Computed values

amorphous multicomponent oxide with In, Ga and Zn cations in a mole ratio of 1:2:1, Ga atom (bonded to 5 O at 1.85 to 2.14 Å), non-defective cell, melt-quench realization 6 by LAK on r2SCAN geometries (remark: such values missed their lab check; a learned potential made the glass) -> ⁷¹Ga quadrupolar coupling constant C_Q 17.3 MHz
intact In–O bond close to the Al$_{2}$O$_{3}$/In$_{0.5}$Ga$_{0.5}$As(001) interface with cation termination, 0.5 Å into the amorphous Al2O3 from interface 1, the upper cation-terminated (001) face of In0.5Ga0.5As against Al2O3, total charge 0, reaction: among the atoms of In-O + HF, a step that breaks In-O and F-H and forms O-H by RPBE (remark: one path at one site in one model; not checked against measurements) -> ΔE$_{IS}$ vs. neutral site + HF(g) 1.15 eV, ΔE$_{FS}$ vs. neutral site + HF(g) 0.05 eV
bilayer of GaSe-type In2SSe (S-In-In-Se from the bottom) on InSe in AbbA BaaB stacking, anion positions in capital letters, lowest plane first, strained to remove the lattice mismatch by r2SCAN+rVV10 (remark: not checked against measurements) -> calculated bandgap energy 1.58 eV
zincblende SiGe, Nb$_{\mathrm{Si}}$ defect, ordered alloy, lowest-energy configuration for each charge state by DD-r2SCAN (remark: not checked against measurements) -> ΔV$_{rel}$ (q = +1, E$_{F}$ = E$_{V}$) 2.5 Å3, relaxation volume in charge state +1 with the Fermi level at the conduction band minimum -0.2 Å3, dΔE_f/dε for (001) in-plane biaxial strain (positive in tension), q = +1, ε$_{F}$ = 0 at the VBM -17 meV/%, strain derivative of the defect formation energy for uniaxial stress along [110] (tensile strain positive), charge state +1, E$_{F}$ at the VBM, minimum over defect orientations -63 meV/%, formation energy change per unit tensile strain under [110] uniaxial stress, highest value over orientations, q = +1, E$_{F}$ at the valence band maximum 46 meV/%
cubic tantalum carbide (TaC) (Fm-3m), unsupported 1.34-nm-thick nanosheet with (100) faces, made, conduction along [011] at 300 K, 6 atomic planes thick by RPBE on rescaled r2SCAN geometries (remark: not checked against measurements) -> G$_{ball}$/W 16.8 G₀/nm, ballistic conductance per unit area 0.962 ×10¹⁵ S/m², per-area ballistic conductance ratio (G/A)/(G/A)_bulk 0.909, relative conductivity σ/σ$_{bulk}$ (constant-τ approximation, same τ for both) 0.829
solid Fe2(C4H8Se2)(CO)6 (C4H8Se2 has SMILES CC(C[Se-])C[Se-]), molecular crystal in the Pnma structure, primitive cell containing 4 formula units by PBE0-D4//rev-vdW-DF2 (remark: the same calculation in rev-vdW-DF2 missed its lab check on differences between like compounds; melting and decomposition are ignored; this method overstates metal-organics' vapor pressures, on average over tenfold) -> log10 VP (Pa, 25 °C) -0.6, log10 VP (Pa, 50 °C) 0.7, log10 VP (Pa, 100 °C) 2.8, log10 VP (Pa, 150 °C) 4.5, temperature giving 1 Torr saturation vapor pressure over the solid 355 K
vacant Si site near the boundary between Al$_{2}$O$_{3}$ and a Si(001) substrate, Al$_{2}$O$_{3}$ on the upper Si(001) face, interface 1, 8.6 Å into the Si, site with 4 Si bonds, E$_{F}$ = E$_{VBM}$(Si), μ from Si by HISS (remark: one site in one model; a nearby site is lower; a lower state of another sort isn't counted; not checked against measurements) -> formation energy, charge state +2 4.33 eV, formation energy, charge state +1 4.15 eV, formation energy, charge state 0 4.66 eV
wet-chemical oxidation of the Si-H bond of SiH$_{3}$-H by H$_{2}$O$_{2}$ with added NH$_{3}$ in aqueous solution, stepwise oxidation by 1 molar preassociated etchant with 3 added explicit waters by ωB97M-V/SMD//B3LYP-D4 (remark: this method missed its lab check) -> G$_{rel}$ of the reactant complex (RC) at 25 °C, with the infinitely separated reactants set to zero 25.5 kJ mol⁻¹, Gibbs energy of activation Δ‡G for TS1 measured from the isolated reactants (formation of the Si-O bond, 25 °C) 58.7 kJ mol⁻¹, G(adduct intermediate) − G(separated reactants) at 25 °C 54.1 kJ mol⁻¹, free energy of the second transition state (H–O bond forming, Si–H and O–O bonds breaking, hydrogen transfer) with respect to the isolated reactants at 25 °C 112.0 kJ mol⁻¹, relative free energy of the product complex (PC) at 25 °C, with the sum of the isolated reactants set to zero -392.7 kJ mol⁻¹
tetragonal molybdenum disilicide (MoSi$_{2}$) (I4/mmm), cleavage along a (001) plane decorated with C interstitials, C11b structure, C sheet of 2.44 nm⁻² or 1 per 4 primitive surface cells, uncharged cell, fracture plane between atomic layers spaced 1.33 Å, Si outermost on each face, relaxed cleaved surface carrying the C by DFT (r2SCAN) -> C Bader charge -2.16 e, minimum C-Si distance 1.768 Å, signed perpendicular distance Δz of C above the outermost atom of the host 0.25 Å
cubic aluminum arsenide (AlAs) (F-43m), equitriaxial tensile stress state by DFT (PBEsol) (remark: not checked against measurements) -> ideal hydrostatic tensile strength (first maximum of the true stress) 11.8 GPa, mean linear strain ε$_{eng}$ at σ$_{peak}$ 16 %
a-GaZnO (Ga:Zn = 1:5), Zn atom (bonded to 4 O at 1.91 to 2.12 Å), non-defective cell, melt-quench realization 4 by LAK on r2SCAN geometries (remark: such values missed their lab check; a learned potential made the glass) -> electric quadrupole interaction constant C_Q(⁶⁷Zn) 23.7 MHz
adsorbate-free Au(111), etch step CH3F(g) → CH3 (on 1 Au) + F (on 2 Au) (CH3F breaking its C-F bond), cell area 1.16 nm² by RPBE//r2SCAN+rVV10 (remark: not checked against measurements; a structure isn't fully relaxed) -> intrinsic barrier from the adsorbed state 2.44 eV, saddle-point energy relative to the separated reactants 2.59 eV, reverse activation energy 1.17 eV, largest cumulative energy rise between any state and a later one on the reaction pathway 2.59 eV